Calculations on tetragonal ThCu2Si2 (#139) with r2SCAN meta-GGA yield a total magnetic moment per atom of 0.00 μ_B/atom.
Calculations on La2AlSiH3 (Pm) with r2SCAN meta-GGA yield a total magnetic moment per atom of 0.00 μ_B/atom.
With r²SCAN+rVV10, we obtain for cubic ThRuBi (#216) a total magnetic moment per atom of 0.25 μ_B/atom.
With DFT (PBEsol), we obtain for tetragonal CaMg3In4 (#123) a total magnetic moment per atom of 0.00 μ_B/atom.
Calculations on orthorhombic Rb2Cu2SnTe4 (#42) with HSE06 hybrid DFT yield a total magnetic moment per atom of 0.00 μ_B/atom.
Calculations on orthorhombic KNbSiO5 (#44) with r2SCAN meta-GGA yield a total magnetic moment per atom of 0.00 μ_B/atom.
Calculations on Zr3GaH (Pm-3m) with DFT (PBE) yield a total magnetic moment per atom of 0.00 μ_B/atom.
With DFT (PBEsol), we obtain for LaNi4Sn (P-6m2) a total magnetic moment per atom of 0.00 μ_B/atom.